First-principles data

cubic intermetallic CoAuCuIn (space group F-43m) was studied in DFT (LDA), where its cell volume per atom equals 14 Å^3/atom.
tetragonal lithium arsenate (Li3AsO4) (space group I4/mmm) was studied in DFT-PBE, where its computed band gap equals 1.1 eV.
Within vdW-DF-cx, tetragonal PbSnTe2 (lead tin telluride) (space group P4/mmm) (under uniaxial strain of +1.6% in the [001] direction) is found to have an E(ε) − E(0) of 3.065 meV/atom and a uniaxial tensile stress (negative in compression) of 1.780 GPa.
Within MACE-MPA-0 (machine-learned potential), trigonal MgIn2HfO6 (magnesium indium hafnium oxide) (space group P-3m1) is found to have a cell volume per atom of 13 Å^3/atom.